DFT results

Formula  Symmetry  Functional  Result
BaMg2SnGe  P4/nmm  r²SCAN+rVV10  volume per atom 26.3 A^3/atom
GaGeY  P-6m2  r2SCAN  calculated density 6.23 g/cm3; E_hull (compound itself excluded from the hull) 38 meV atom⁻¹; electronic DOS g(EF) 0.19 per eV per atom